the study of a defect (r2SCAN, against HSE06's band edges) run on MgTa2N4 (space group Cmcm), interstitial Al finished: ΔEf of the defect at midgap under optimal growth conditions for its formation = 0.34 eV, midgap interstitial formation energy E_form relative to the elemental phase = -2.28 eV